First-principles data

RbAuBr2Cl (C2/m) by r²SCAN+rVV10 shifted to the HSE06 gap -> onset of direct absorption at 10 per μm 1.04 eV
C3H3AgN2O3S (P2_1/c, monoclinic) by r²SCAN+rVV10 shifted to the HSE06 gap -> onset of direct absorption at 10 per μm 5.55 eV
IrTb6Br10 (P-1, triclinic) by r²SCAN+rVV10 shifted to the HSE06 gap (remark: 4f levels left out) -> onset of direct absorption at 10 per μm 1.75 eV
Mo2WSe2S4 (P3m1, trigonal) by r²SCAN+rVV10 shifted to the HSE06 gap -> onset of direct absorption at 10 per μm 2.32 eV
K2MnNp2Se6 (C2/m) by r²SCAN+rVV10 shifted to the HSE06 gap -> onset of direct absorption at 10 per μm 2.28 eV
IrBr2Cl6 (C2/c) by r²SCAN+rVV10 shifted to the HSE06 gap -> onset of direct absorption at 10 per μm 2.24 eV
MoOF3 (Cm, monoclinic) by r²SCAN+U+rVV10 shifted to the HSE06 gap -> onset of direct absorption at 10 per μm 2.33 eV, direct absorption at 589 nm 9.2 per μm
Bi2PdRb2 (Cmcm, orthorhombic) by r²SCAN+rVV10 shifted to the HSE06 gap -> onset of direct absorption at 10 per μm 1.29 eV
GdNb2O6 (P-1) by r²SCAN shifted to the HSE06 gap -> onset of direct absorption at 10 per μm 1.35 eV, direct absorption at 589 nm 13 per μm
VK2OF5 (Cm, monoclinic) by r²SCAN shifted to the HSE06 gap -> onset of direct absorption at 10 per μm 5.34 eV
Ag2IrF7 (C2/c) by r²SCAN shifted to the HSE06 gap -> onset of direct absorption at 10 per μm 3.15 eV
C18H16CoN6O2S2 (P-1, triclinic) by r²SCAN+rVV10 shifted to the HSE06 gap -> onset of direct absorption at 10 per μm 5.25 eV
C10H17N3O6 (P-1, triclinic) by r²SCAN+rVV10 shifted to the HSE06 gap -> onset of direct absorption at 10 per μm 2.63 eV, direct absorption at 589 nm 8.1 per μm
CuGa2O(SeO3)3 (Pmna) by r²SCAN shifted to the HSE06 gap -> onset of direct absorption at 10 per μm 4.74 eV